Calculations on the reaction MoO(PhEt)* → Mo(PhEt)* + O* on Mo(321) precovered with 13.2 O per nm² (1.67 nm² cell, PhEt: ethylbenzene) with harmonic transition-state theory on RPBE//rev-vdW-DF2 (remark: the layer has a lower arrangement that the search missed; the barrier may be too high, as the path starts above the reactants' lowest state; may be too fast, as any rise to the separated fragments isn't counted) yield a log10 of the forward rate constant in s⁻¹ (200 °C) of -3.5, a log10 of the forward rate constant in s⁻¹ (300 °C) of -0.6 and a log10 of the forward rate constant in s⁻¹ (400 °C) of 1.5.
With harmonic transition-state theory on r²SCAN+rVV10//rev-vdW-DF2, we obtain for the reaction Al(acac)Cl* → AlCl* + acac* on Al/Cu-terminated η2-CuAl(001) (axes b < c < a) (acac: acetylacetonate) (remark: the same calculation in rev-vdW-DF2 missed its lab check on barriers) a log10 of the forward rate constant in s⁻¹ (200 °C) of -5.4, a log10 of the forward rate constant in s⁻¹ (300 °C) of -1.7, a log10 of the forward rate constant in s⁻¹ (400 °C) of 0.8 and a log10 of the backward rate constant in s⁻¹ (300 °C, per site at unit coverages) of 8.2.